Simulation summary

Y₃ScO₄(O₂)₂ (C2/m) | r²SCAN+rVV10 | theoretical least direct gap 3.50 eV